First-principles data

| Formula | Space group | experiment | Theory | Result |
|---|---|---|---|---|
| Nb2O5 | Cm | Nb2O5 (phase not stated): density = 4.47 g/cm³ (theoretical (fully dense)) | DFT-r2SCAN | theoretical density 4.915 g/cm^3; average nearest-neighbour interatomic distance 1.915 Å; unit-cell edge length a 12.68 Å; unit-cell parameter b 7.003 Å; lattice constant c 7.157 Å; conventional unit-cell parameter β 122.1 deg |
| In3Al3SbP2As3 | P31m | - | DFT-PBE | theoretical density 4.383 g/cm^3; average nearest-neighbour interatomic distance 2.519 Å; unit-cell edge length a 7.263 Å; lattice constant c 6.916 Å; average distance between P and its 4 nearest neighbours 2.483 Å; average distance between Sb and its 4 nearest neighbours 2.758 Å |
| Sn2GeSiC2N8 | Pm | - | DFT-PBE | theoretical density 4.931 g/cm^3; average nearest-neighbour interatomic distance 1.647 Å; unit-cell edge length a 7.768 Å; unit-cell parameter b 3.024 Å; lattice constant c 7.804 Å; conventional unit-cell parameter β 119.4 deg |
| Y₃GaSc₆N₁₀ | Pm, monoclinic | - | DFT-PBEsol | theoretical density 5.134 g/cm^3; average nearest-neighbour interatomic distance 2.204 Å; unit-cell edge length a 7.211 Å; unit-cell parameter b 4.598 Å; lattice constant c 7.281 Å; conventional unit-cell parameter β 90.24 deg |
| Mg₃Zn₃Al₄N₈ | C2, monoclinic | - | DFT-r2SCAN | theoretical density 4.045 g/cm^3; average nearest-neighbour interatomic distance 1.940 Å; unit-cell edge length a 10.75 Å; unit-cell parameter b 6.780 Å; lattice constant c 5.509 Å; conventional unit-cell parameter β 91.44 deg |
| Si₆GeC₅ | Pm, monoclinic | - | DFT-PBE | theoretical density 3.352 g/cm^3; average nearest-neighbour interatomic distance 1.877 Å; unit-cell edge length a 5.752 Å; unit-cell parameter b 3.181 Å; lattice constant c 8.157 Å; conventional unit-cell parameter β 90.27 deg |
| BaSrTi2O6 | R3m | - | DFT-PBEsol | theoretical density 5.640 g/cm^3; average nearest-neighbour interatomic distance 2.064 Å; unit-cell edge length a 5.573 Å; lattice constant c 13.68 Å; average distance between Ba and its 12 nearest neighbours 2.789 Å; average distance between Sr and its 12 nearest neighbours 2.790 Å |
| Hf₃C₂N | Immm, orthorhombic | - | DFT-PBEsol | theoretical density 13.31 g/cm^3; average nearest-neighbour interatomic distance 2.278 Å; unit-cell edge length a 3.234 Å; unit-cell parameter b 4.562 Å; lattice constant c 9.701 Å; average distance between N and its 6 nearest neighbours 2.290 Å |
| Hf₂Sn₂S₃Te₅ | Pm, monoclinic | - | r²SCAN+D3(BJ) | theoretical density 6.277 g/cm^3; average nearest-neighbour interatomic distance 2.677 Å; unit-cell edge length a 6.920 Å; unit-cell parameter b 3.823 Å; lattice constant c 13.29 Å; conventional unit-cell parameter β 90.50 deg |
| HfTiO₄ | P2/c, monoclinic | HfTiO4 (Pbcn): density = 7.21 g/cm³ | DFT-PBE | theoretical density 6.215 g/cm^3; average nearest-neighbour interatomic distance 1.962 Å; unit-cell edge length a 5.502 Å; unit-cell parameter b 5.512 Å; lattice constant c 5.799 Å; conventional unit-cell parameter β 118.1 deg |
| CaMgScGe₂ | Cmmm, orthorhombic | - | DFT-PBEsol | theoretical density 4.031 g/cm^3; average nearest-neighbour interatomic distance 2.736 Å; unit-cell edge length a 9.823 Å; unit-cell parameter b 10.19 Å; lattice constant c 4.191 Å; average distance between Sc and its 6 nearest neighbours 2.915 Å |
| LaSn₂Pb | P4/mmm, tetragonal | - | DFT-PBE | theoretical density 8.374 g/cm^3; average nearest-neighbour interatomic distance 3.444 Å; unit-cell edge length a 4.877 Å; lattice constant c 4.865 Å; average distance between Pb and its 12 nearest neighbours 3.446 Å; average distance between Sn and its 12 nearest neighbours 3.446 Å |
| GeCSi3 | Cm | - | DFT-PBEsol | theoretical density 3.450 g/cm^3; average nearest-neighbour interatomic distance 2.028 Å; unit-cell edge length a 12.00 Å; unit-cell parameter b 3.557 Å; lattice constant c 8.765 Å; conventional unit-cell parameter β 119.6 deg |
| Al₆AsP₂Sb₃ | P31m, trigonal | - | DFT-PBE | theoretical density 3.578 g/cm^3; average nearest-neighbour interatomic distance 2.486 Å; unit-cell edge length a 7.200 Å; lattice constant c 6.864 Å; average distance between As and its 4 nearest neighbours 2.547 Å; average distance between P and its 4 nearest neighbours 2.453 Å |
| SiC₃ | P4̄m2, tetragonal | - | DFT-PBE | theoretical density 3.293 g/cm^3; average nearest-neighbour interatomic distance 1.696 Å; average distance between C and its 4 nearest neighbours 1.712 Å; average distance between Si and its 4 nearest neighbours 1.837 Å |
| TaNb5O15 | P1 | - | DFT-r2SCAN | theoretical density 5.454 g/cm^3; average nearest-neighbour interatomic distance 1.918 Å; unit-cell edge length a 7.015 Å; unit-cell parameter b 7.157 Å; lattice constant c 7.231 Å; average distance between Ta and its 5 nearest neighbours 1.993 Å |